Simulation summary

- W3Pd2GeSi3 (space group Fmm2, no. 42): PET-MAD-S 1.6 (machine-learned potential) (remark: doubtful: it relaxed to a cell whose proportions differ from the given one's by over 8%) average volume per atom 14.5 Å³ per atom